Compound & Symmetry & Theory & Result \\
\hline
orthorhombic intermetallic Ba$_{2}$CaBi$_{2}$ & Ibam, #72 & r²SCAN+rVV10 & average Bader volume per Ba atom 34.0 Å3; average Bader volume per Ca atom 16.6 Å3; average Bader volume per Bi atom 66.0 Å3 \\
orthorhombic intermetallic CrMnRu & Imma, #74 & r²SCAN & volume dependence of the magnetic moment, ∂ln m/∂ln V 5.24; bulk modulus −V(∂P/∂V) 161 GPa \\